Calculated properties

We ran r2SCAN + spin-orbit coupling on ZrSeSBr2 (P-1) and found that its valence spin splitting is 0.00 meV, its valence spin splitting coefficient α is 0.00 eV Å, its conduction spin splitting is 0.00 meV and its conduction spin splitting coefficient α is 0.00 eV Å.
When C6H7N3OS (P-1) is calculated with r2SCAN + spin-orbit coupling, the valence spin splitting is 0.00 meV, the valence spin splitting coefficient α is 0.00 eV Å, the conduction spin splitting is 0.00 meV and the conduction spin splitting coefficient α is 0.00 eV Å.
We ran r2SCAN + spin-orbit coupling on KSn3Cl7 (C2/m) and found that its valence spin splitting is 0.00 meV, its valence spin splitting coefficient α is 0.00 eV Å, its conduction spin splitting is 0.00 meV and its conduction spin splitting coefficient α is 0.00 eV Å.
When MgSn3Br8 (C222) is calculated with r2SCAN + spin-orbit coupling, the valence spin splitting is 3 meV, the valence spin splitting coefficient α is 0.09 eV Å, the conduction spin splitting is 8 meV and the conduction spin splitting coefficient α is 0.21 eV Å.
We ran r2SCAN + spin-orbit coupling on Na2Zn2O3 (P4_32_12) and found that its valence spin splitting is 5 meV, its valence spin splitting coefficient α is 0.13 eV Å and its conduction spin splitting is 0.00 meV.
We ran r2SCAN + spin-orbit coupling on Cs4OAt2 (I4/mmm) and found that its valence spin splitting is 0.00 meV, its valence spin splitting coefficient α is 0.00 eV Å, its conduction spin splitting is 0.00 meV and its conduction spin splitting coefficient α is 0.00 eV Å.
We ran r2SCAN + spin-orbit coupling on SrCaU2O8 (R-3m) and found that its valence spin splitting is 0.00 meV, its valence spin splitting coefficient α is 0.00 eV Å, its conduction spin splitting is 0.00 meV and its conduction spin splitting coefficient α is 0.00 eV Å.
We ran r2SCAN + spin-orbit coupling on Cs2LiInBr6 (R-3m) and found that its valence spin splitting is 0.00 meV, its valence spin splitting coefficient α is 0.00 eV Å, its conduction spin splitting is 0.00 meV and its conduction spin splitting coefficient α is 0.00 eV Å.
When Cr2ZrO8 (P-3m1) is calculated with r2SCAN + spin-orbit coupling, the valence spin splitting is 0.00 meV, the valence spin splitting coefficient α is 0.00 eV Å, the conduction spin splitting is 0.00 meV and the conduction spin splitting coefficient α is 0.00 eV Å.
When Na2Mg2P3O9N (P2_13) is calculated with r2SCAN + spin-orbit coupling, the valence spin splitting is 0.00 meV and the conduction spin splitting is 0.00 meV.
We ran r2SCAN + spin-orbit coupling on SrAuScTe3 (Pnma) and found that its valence spin splitting is 0.00 meV, its valence spin splitting coefficient α is 0.00 eV Å, its conduction spin splitting is 0.00 meV and its conduction spin splitting coefficient α is 0.00 eV Å.
When C6H10N4O4 (P-1) is calculated with r2SCAN + spin-orbit coupling, the valence spin splitting is 0.00 meV, the valence spin splitting coefficient α is 0.00 eV Å, the conduction spin splitting is 0.00 meV and the conduction spin splitting coefficient α is 0.00 eV Å.